When C on Si's site next to F on C's site in 4H-SiC (space group P63mc) (4H polytype, charge +2, spin 1/2, on the hexagonal site of Si and the quasi-cubic site of C, about Cs symmetry, nucleus: C with 1 C at 1.57 Å and 3 Si at 1.92 to 1.97 Å, 1.57 Å from the atom with the most spin) is calculated with DFT-HSE06, the principal ¹³C hyperfine value (smallest in size) is -22.8 MHz, the principal ¹³C hyperfine value (middle in size) is -23.9 MHz, the principal ¹³C hyperfine value (largest in size) is -25.7 MHz and the core-polarization part of the isotropic ¹³C hyperfine coupling is 2.10 MHz.

We ran RPBE//rev-vdW-DF2 on the reaction Sc(MeCp)3* → Sc(cyclo[C(CH2)CHCHCHCH])(MeCp)2* + H* on Al/Sc-terminated Al3Sc(111) precovered with 10.3 Sc per nm² (in-plane cell area 2.03 nm²) (remark: the surface itself rearranges; only an estimate, as no saddle converged; a reactant or product has no intact minimum; it binds differently on the clean surface) and found that its energy of the transition state less that on the clean surface, both relative to the gas is -1.35 eV.